Computed values

Q: What does r²SCAN give for a (100) slab of Pd-Au-Bi compound Pd2AuBi [Fm-3m] (terminated by half a plane of AuBi, with 2 Pd beneath)?
A: The surface energy is 1.0 J m-2.

Q: What does r²SCAN give for a (001) slab of Ru-Al compound RuAl2 [I4/mmm] (Al-terminated, with Ru beneath)?
A: The surface energy is 1.8 J m-2.

Task: estimate the r²SCAN result for a (110) slab of Li-In compound Li2In [Cmcm] (Li-terminated, with Li and In beneath).
Answer: surface energy 0.6 J m-2

Q: What does r²SCAN give for a (01-15) slab of lutetium copper oxide LuCuO2 [R-3m] (terminated by half a plane of LuO2, with Cu beneath)?
A: The surface energy is 1.2 J m-2.

Task: estimate the r²SCAN result for the (0001) surface of ScTaN2 [P63/mmc] (ending in half a plane of Sc over N).
Answer: surface energy 3.2 J m-2

Task: estimate the r2SCAN+rVV10 result for a (100) slab of Sr4BiPO [I4mm] (Sr4BiPO-terminated, with Sr4BiPO beneath).
Answer: surface energy 0.8 J m-2

Task: estimate the r²SCAN result for a (110) slab of Zr-Co-Zn compound ZrCo4Zn [F-43m] (terminated by half a plane of Co, with ZrCo2Zn beneath).
Answer: surface energy 2.3 J m-2

Task: estimate the r²SCAN result for a (110) slab of face-centered cubic cobalt (terminated by half a plane of Co, with Co beneath).
Answer: surface energy 2.8 J m-2
In experiments on Co (Fm-3m), the mean surface energy is 2.282 J/m² (high temperature, near melting point).